Computed values

According to RPBE at r²SCAN's lattice, antisite phosphorus on the indium sublattice adjacent to a vacancy on the indium sublattice (P<sub>In</sub>–V<sub>In</sub>) in InP (Cs geometry, charge q = -1) (remark: further local modes may be missing) has a minimum P–P distance at the defect (64-site cell, 1 k-point) of 2.204 angstrom.